| formula | system | functional | remark | thermochemical onset at 0 K [eV] |
|---|---|---|---|---|
| gas-phase dissociative ionization e⁻ + ZnMe(OH) → Zn(OH) + CH3⁺ + 2 e⁻ | - | PBE0-D3(BJ)//ωB97X-D3(BJ) | not checked against measurements | 13.13 |
| the gas-phase dissociative ionization e⁻ + SiHClBr → SiHCl⁺ + Br + 2 e⁻ | - | PBE0-D3(BJ)//ωB97X-D3(BJ) | not checked against measurements | 11.86 |
| gas-phase dissociative electron attachment e⁻ + GeMeBr → GeMe + Br⁻ | - | CCSD(T)//ωB97X-D3(BJ) | not checked against measurements | 0.27 |
| the gas-phase dissociative electron attachment e⁻ + Sb(vinyl)3 → Sb(vinyl)2⁻ + C2H3 | - | B2GP-PLYP-D3(BJ)//ωB97X-D3(BJ) | not checked against measurements | 1.42 |
| the gas-phase dissociative ionization e⁻ + BCl2Br → BClBr⁺ + Cl + 2 e⁻ | - | ωB97M-V//ωB97X-D3(BJ) | not checked against measurements | 12.25 |
| the gas-phase dissociative electron attachment e⁻ + GaMe(OAc) → GaMe + OAc⁻ | - | ωB97M-V//ωB97X-D3(BJ) | not checked against measurements | -0.13 |
| gas-phase dissociative electron attachment e⁻ + HNEt2 → CH3CH2NHCH2 + CH3⁻ | parent molecule: diethylamine | ωB97M-V//ωB97X-D3(BJ) | not checked against measurements | 3.40 |
| gas-phase dissociative ionization e⁻ + Al(vinyl) → Al + C2H3⁺ + 2 e⁻ | - | r2SCAN-D4//ωB97X-D3(BJ) | not checked against measurements | 11.91 |